amorphous InGaZnO4 generated with a cooling rate of 270 K/ps, 13 O atoms (those within 4 Å of the defect) at an O vacancy (charge 0; the missing O was bonded to 2 In, 1 Ga and 1 Zn; nearest metals Zn at 1.8 Å, In at 1.9 Å, In at 2.7 Å, Ga at 3.3 Å and Ga at 3.5 Å) / r²SCAN (remark: not checked against measurements; a learned potential made the glass; includes a lasting rearrangement of the glass) / site-averaged initial-state O 1s CLBE shift relative to the same sites without the defect: -0.18 eV